Computed values

crystal	space group	case	theory	remark	result
Fe$_4$NiGa$_2$	C2/m	-	PBEsol	-	D(E) averaged from about 0.4 eV below to about 0.4 eV above E$_F$ 0.564 states/eV per atom; near-E$_F$ spin polarization 3.09 %; highest spin magnetic moment among all atomic sites 2.173 μB
Hf$_5$Se$_4$	I4/m	S substituting for Se, 1 out of 12	r2SCAN	-	D(E) averaged from about 0.4 eV below to about 0.4 eV above E$_F$ 0.476 states/eV per atom
Pt8Cu	I4/mmm	-	HSE06	-	D(E) averaged from about 0.4 eV below to about 0.4 eV above E$_F$ 0.783 states/eV per atom
WIr$_2$Rh	Amm2	neutral W vacancy (site 2 of 2), 32 atoms/cell	vdW-DF-C09	-	D(E) averaged from about 0.4 eV below to about 0.4 eV above E$_F$ 0.617 states/eV per atom
Ge$_9$C	Cm	-	r2SCAN	-	D(E) averaged from about 0.4 eV below to about 0.4 eV above E$_F$ 0.051 states/eV per atom
LaYGaAl	F$\bar{4}$3m	-	PBEsol	-	D(E) averaged from about 0.4 eV below to about 0.4 eV above E$_F$ 0.510 states/eV per atom
TiNb2Ge6	C222	-	r2SCAN	-	D(E) averaged from about 0.4 eV below to about 0.4 eV above E$_F$ 0.310 states/eV per atom
CdSnGePAs	P1	S substituting for As, 1 out of 7	HSE06	-	D(E) averaged from about 0.4 eV below to about 0.4 eV above E$_F$ 0.105 states/eV per atom
face-centered cubic Zr	-	-	PBEsol	-	D(E) averaged from about 0.4 eV below to about 0.4 eV above E$_F$ 1.399 states/eV per atom
NbW$_3$Al$_2$N$_6$	R3	C substituting for N (site 3 of 4), 5.56% C-doped	HSE06	doubtful: the cells may differ in a second way, such as a distortion that only some of them made, so their differences needn't come from the stated change	D(E) averaged from about 0.4 eV below to about 0.4 eV above E$_F$ 0.112 states/eV per atom
HfPdZn$_4$	P6/mmm	-	optPBE-vdW	-	D(E) averaged from about 0.4 eV below to about 0.4 eV above E$_F$ 0.354 states/eV per atom
Pt$_2$B	P6$_3$/mmc	Ru substituting for Pt, 1 out of 16	PBEsol	-	D(E) averaged from about 0.4 eV below to about 0.4 eV above E$_F$ 0.510 states/eV per atom
La2RhSi3	P6/mmm	neutral La-on-Rh antisite, 24-atom cell	HSE06	-	D(E) averaged from about 0.4 eV below to about 0.4 eV above E$_F$ 0.367 states/eV per atom
InAl$_3$N$_2$P$_2$	P3m1	Ga substituting for Al (site 2 of 3), 1 out of 12	HISS+SOC	-	D(E) averaged from about 0.4 eV below to about 0.4 eV above E$_F$ 0.053 states/eV per atom
TiCo6P4	P-6m2	-	HISS	-	D(E) averaged from about 0.4 eV below to about 0.4 eV above E$_F$ 0.349 states/eV per atom
Ni$_4$AlGe	Pmc2$_1$	-	r2SCAN	-	D(E) averaged from about 0.4 eV below to about 0.4 eV above E$_F$ 0.510 states/eV per atom